Computed values

Crystal & Space group & Case & Functional & Remark & Formation energy [eV] \\
\hline
IrNb3 & Pm-3n, cubic & neutral C interstitial (C_i), 32-atom supercell, Nb-rich conditions & PET-OMAD-S (machine-learned potential) & - & 1.62 \\
W3MoS4Se4 & Pm & neutral Se vacancy (site 1 of 4), 24-atom cell, from the pure elements & LDA & doubtful: it includes the strain energy of another functional's geometry & 3.11 \\